{"formula": "Al-site Cu in the Σ5 (310)/[001] symmetric tilt GB of NiAl with the CsCl structure", "case": "with 1.29 solute atoms per square nanometre", "xc": "GGA-PBEsol", "remark": "not checked against measurements", "segregation energy at the most favorable site relative to the corresponding bulk NiAl site, negative if segregating [eV]": -0.51}